Crystal; Space group; System; Theory; Remark; Result
Y4Sb3S; #65; -; r2SCAN; -; "a-axis length 8.562 Å; cell length b 12.11 Å; unit cell dimension c 4.285 Å"
pyrite-type PdN2; -; cobalt substituting for palladium, substitution level 1/16; HSE06; doubtful: it includes the strain energy of another functional's geometry; substitution energy E_sub 0.52 eV
Sc3Hf4Zr4(0 0 1) surface; #71; slab thickness = 17.4 Å; TASK; -; density of states within about 0.2 eV of the Fermi energy 1.089 states/eV per atom
HfTa3N6; #11; neutral tantalum vacancy (site 1 of 3), 40-atom supercell, referenced to the pure elements; PET-OMat-S (machine-learned potential); -; E_form 5.64 eV
Ba4Hf3S10; #139; indium substituting for hafnium (site 2 of 2), substitution level 1/6; HSE06; doubtful; "cell spin magnetic moment 0.499 μB; maximum local spin moment 0.056 μB"
Au2Ag8Zn(1 1 0) surface; #12; slab thickness = 7.8 Å; HSE06; -; work function 4.09 eV
ordered Ga0.4Al0.6As0.8Sb0.2(0 1 0) surface; #44; slab thickness = 6.1 Å; HSE06; -; surface energy γ 0.75 J m⁻²
Pd2Cu; #139; silver substituting for copper, substitution level 1/9; PBEsol; -; substitution energy E_sub 0.45 eV
PtTeCl2; #11; oxygen substituting for chlorine (1-fold site), substitution level 1/16; r2SCAN; -; "calculated widest band gap in the vicinity of the Fermi level 1.014 eV; calculated E_gap (HOMO-LUMO) 0.213 eV"
Cd3Hg3S5Se; #1; neutral interstitial sulfur, simulation box of 36 atoms; HSE06; -; "calculated widest band gap in the vicinity of the Fermi level 1.281 eV; calculated E_gap (HOMO-LUMO) 1.281 eV"
AgCu2SbTe4; #121; -; HISS; -; density of states within about 0.4 eV of the Fermi energy 0.054 states/eV per atom
KBi2SbO6; #146; arsenic substituting for antimony, substitution level 1/4; HSE06; doubtful: the cells may differ in a second way, such as a distortion that only some of them made, so their differences needn't come from the stated change; "calculated widest band gap in the vicinity of the Fermi level 4.234 eV; calculated E_gap (HOMO-LUMO) 4.234 eV"
Hf3TiIr12; P4/mmm; neutral Ir vacancy (site 1 of 5), 32-atom cell; PBEsol; -; density of states within about 0.4 eV of the Fermi energy 0.770 states/eV per atom
ordered Sn0.25Si0.75; #156; -; r2SCAN; -; "a-axis length 4.026 Å; unit cell dimension c 20.07 Å"
andalusite (Al2SiO5); -; gallium substituting for silicon, substitution level 1/4; HSE06; -; substitution energy E_sub 5.84 eV
Ru2RhCoAl4; #160; copper substituting for ruthenium (8-fold site), substitution level 1/8; r2SCAN; -; "a-axis length 4.165 Å; unit cell dimension c 20.43 Å; average bond length at the dopant site (8 nearest neighbors) 2.608 Å; ΔV/V (per-atom volumes) -0.027 %"